Calculated properties

Compound, Symmetry, Theory, Result, experimental value
β-B2O3, -, fully quasi-harmonic phonons in HSE06 (with r2SCAN's k-mesh correction), "αV/3 (300 K, full QHA, HSE06) 3.4 10⁻⁶/K", B2O3 (amorphous): linear thermal expansion coefficient 15.2 10⁻⁶/K
Zn3BeSi2O8, C2, fully quasi-harmonic phonons in HSE06 (with r2SCAN's k-mesh correction), "αV/3 (300 K, full QHA, HSE06) 3.7 10⁻⁶/K", -
PtGeO4, P2/m, HSE06 hybrid DFT, "αV/3 (300 K, full QHA, HSE06) 3.4 10⁻⁶/K; degree of cancellation of the positive part of the thermal expansion by negative-γ phonon modes at room temperature with the HSE06 hybrid functional 8 %", -
zinc-blende ZnO, -, fully quasi-harmonic phonons in HSE06 (with r2SCAN's k-mesh correction), "αV/3 (300 K, full QHA, HSE06) 4.6 10⁻⁶/K", ZnO (P63mc): linear thermal expansion coefficient 4 10⁻⁶/K (average coefficient)